Calculated properties

## cubic GeTe (110) on a tetragonal BaTiO₃ (100) substrate
r2SCAN+rVV10 with HSE06 band edges results
valence offset (film less substrate): 3.36 eV
conduction offset (film less substrate): 0.357 eV

## cubic SnF₃ (111) on a hexagonal MoTe₂ (0001) substrate
r2SCAN+rVV10 with HSE06 band edges results
valence offset (film less substrate): -2.12 eV
conduction offset (film less substrate): 0.642 eV

## rhombohedral Ba₃P₂O₈ (0001) on a rhombohedral LaAlO₃ (0001) substrate
r2SCAN+rVV10 with HSE06 band edges results
valence offset (film less substrate): 0.199 eV
conduction offset (film less substrate): 2.01 eV

## hexagonal BN (0001) on a rhombohedral YOF (0001) substrate
r2SCAN+rVV10 with HSE06 band edges results
valence offset (film less substrate): 0.888 eV
conduction offset (film less substrate): -0.254 eV

## cubic BaSe (100) on an orthorhombic Ba₂ZnAs₂ (010) substrate
r2SCAN+rVV10 with HSE06 band edges results
valence offset (film less substrate): -1.63 eV
conduction offset (film less substrate): -0.0763 eV

## tetragonal GeO₂ (110) on a tetragonal CdSnP₂ (100) substrate, coincidence cell 3
r2SCAN+rVV10 with HSE06 band edges results
valence offset (film less substrate): -2.39 eV
conduction offset (film less substrate): 0.156 eV

## cubic Mg₂Si (111) on a cubic Xe (111) substrate
r2SCAN+rVV10 with HSE06 band edges results
valence offset (film less substrate): 5.67 eV
conduction offset (film less substrate): -0.765 eV

## monoclinic MgV₂O₆ (001) on a TiO₂ (101) [P4₂/mnm] substrate
r2SCAN+rVV10 with HSE06 band edges results
valence offset (film less substrate): -1.53 eV
conduction offset (film less substrate): -0.921 eV

## I4/mmm Rb2CaH4(001) on I-42d SiO2(001)
r2SCAN+rVV10 with HSE06 band edges results
valence offset (film less substrate): 5.20 eV
conduction offset (film less substrate): 1.80 eV

## orthorhombic MoO₃ (100) on a cubic AlP (110) substrate
r2SCAN+rVV10 with HSE06 band edges results
valence offset (film less substrate): -2.02 eV
conduction offset (film less substrate): -1.09 eV

## cubic BaTe (100) on a cubic Mg₂Ge (110) substrate
r2SCAN+rVV10 with HSE06 band edges results
valence offset (film less substrate): -1.60 eV
conduction offset (film less substrate): 0.0233 eV

## R-3m Bi2Te2S(0001) on I4/mcm BaTe2(100)
r2SCAN+rVV10 with HSE06 band edges results
valence offset (film less substrate): -0.766 eV
conduction offset (film less substrate): -1.61 eV